* trigonal Li6SnSi2F18 (space group P3): HSE06 energy of mixing ΔE_mix (reference states: Li2SnF6 and Li2SiF6, both in space group P321) 3.029 meV per atom